Computed values

HfPtZn2 (F-43m) was studied in PBEsol, where its density of states within about 0.2 eV of the Fermi level equals 0.394 states/eV per atom, its mean Fermi velocity equals 4.286 10⁵ m/s, its shear modulus (Hill average) equals 25.02 GPa, its Young's modulus (Hill average) equals 71.35 GPa, its elastic constant C11 equals 165.9 GPa and its elastic constant C12 equals 157.2 GPa.

AgCuZr4 (P4/mmm) was studied in LAK, where its density of states within about 0.2 eV of the Fermi level equals 0.553 states/eV per atom.

Within TM, TaN (P-62m) (+1.6% biaxial strain in the (0001) plane, other dimensions held) is found to have a density of states within about 0.2 eV of the Fermi level of 0.097 states/eV per atom, an energy relative to the unstrained cell of 13.21 meV/atom and a mean in-plane stress, positive in tension of 11.55 GPa.

AlCuPt2 (Pmmm) was studied in LDA (VWN), where its density of states within about 0.2 eV of the Fermi level equals 0.233 states/eV per atom and its mean Fermi velocity equals 8.541 10⁵ m/s.

Nb2Fe (I4/mcm) was studied in r2SCAN, where its density of states within about 0.2 eV of the Fermi level equals 0.958 states/eV per atom.

Pb7Sn3 (C2/m) (biaxial ε∥ = -2%, (001) plane) was studied in r2SCAN, where its density of states within about 0.2 eV of the Fermi level equals 0.493 states/eV per atom and its mean in-plane stress, positive in tension equals -1.071 GPa.

Rh2CuPb (Fm-3m) was studied in vdW-DF-cx, where its density of states within about 0.2 eV of the Fermi level equals 0.403 states/eV per atom and its mean Fermi velocity equals 5.036 10⁵ m/s.

Within HSE06, LiRh2Ti (P4/mmm) is found to have a density of states within about 0.2 eV of the Fermi level of 0.326 states/eV per atom, a mean Fermi velocity of 6.980 10⁵ m/s, a shear modulus (Hill average) of 70.16 GPa, a Young's modulus (Hill average) of 182.2 GPa, an elastic constant C11 of 277.2 GPa and an elastic constant C12 of 127.5 GPa.